DFT results

Task: estimate the rev-vdW-DF2 result for the AlH(CH₃)₂/CoAl(110) adsorption system (Al/Co-terminated, 6.6 CO/nm² preadsorbed) (0.91 nm² surface supercell).
Answer: shortest bond from adsorbate Al to surface Co 2.53 Å, shortest bond from adsorbate Al to surface Al 2.88 Å, shortest bond from adsorbate H to surface Co 1.53 Å, Al-C bond length within the adsorbate 1.98 Å and Al-H bond length within the adsorbate 1.89 Å